{"formula": "clean silicon (001) surface with a 2×1 reconstruction", "case": "reaction SiH2Cl2(g) → SiHCl2* + H* (dissociative adsorption) at neighbouring atoms of two dimers in one row (bare Si and bare Si), lateral cell area of 2.36 nm²", "xc": "r2SCAN+rVV10", "TS distance between the two Si atoms that become bonded [Å]": 2.79, "TS distance between the H and Si atoms that become bonded [Å]": 1.83, "R(Si-H) in the transition-state geometry, bond broken [Å]": 1.60, "lower limit of the transition-state imaginary frequency [cm^-1]": 67}